Simulation summary

CrO2 (R3m)
functional: LDA
minimum optical phonon frequency ω_min at the Γ point (imaginary modes negative): 498.0 cm⁻¹

PbGe2 (P-3m1)
functional: PBEsol
remark: doubtful; metallic, and in good metals electrons carry most of the heat; the lattice part leaves out scattering by electrons, so may be too high
κl,avg (300 K): 5.484 W m-1 K-1
phonon thermal conductivity perpendicular to the c-axis at 300 K: 5.915 W m-1 K-1
isotopically pure lattice thermal conductivity κ_pure at 300 K, averaged over x, y and z: 5.600 W m-1 K-1